Ba₂NbO₆Y (space group Fm3̄m, cubic), (1 1 0)-oriented surface, film 9.0 angstroms in thickness
functional: DFT (PBE)
electron affinity (EA): 2.95 eV

Sb4S3Te3, neutral S-on-Te antisite (site 1 of 3) in a sheet, 20-atom cell
functional: DFT (PBE)
remark: doubtful
electron affinity (EA): 4.23 eV

ordered TiNCl₀.₅Br₀.₅ (space group R3m, rhombohedral), two-dimensional (2D) nanosheet, 3-layer stack
functional: DFT-LDA
remark: doubtful
electron affinity (EA): 5.18 eV

HfZrS4 (space group P2/m), sheet, 2 layers
functional: r2SCAN meta-GGA
electron affinity (EA): 5.32 eV